DFT results

formula, functional, remark, "adsorption energy at the step foot, relative to the free atom (negative = bound) [eV]"
single Nb adatom at a densely packed step edge of Al(100), DFT-PBEsol, "the same calculation in r2SCAN+rVV10 missed its lab check on metal adatoms; the adatom is metastable, as it's lower once it enters or rearranges the surface; functionals disagree on its spin", -5.716
lone Ta adatom at a square-microfaceted A step on Pt(111), DFT-PBEsol, "the same calculation in r2SCAN+rVV10 missed its lab check on metal adatoms; the adatom is metastable, as it's lower once it enters or rearranges the surface", -10.366
lone Au adatom at a square-microfaceted A step on Ti(0001), r2SCAN+rVV10, this method missed its lab check on metal adatoms, -5.138
adsorbed Au monomer at a type-B step (triangular microfacet) on Ag(111), RPBE, the same calculation in r2SCAN+rVV10 missed its lab check on metal adatoms, -2.519
lone Pt adatom at a square-microfaceted A step on Pd(111), RPBE, "the same calculation in r2SCAN+rVV10 missed its lab check on metal adatoms; the adatom is metastable, as it's lower once it enters or rearranges the surface; the slab's magnetism may be an artefact", -4.253
single Pd adatom at a densely packed step edge of Au(100), r2SCAN+rVV10, this method missed its lab check on metal adatoms, -4.014
a single Ti adatom at a B step (with a triangular microfacet) of Os(0001), RPBE, the same calculation in r2SCAN+rVV10 missed its lab check on metal adatoms, -6.072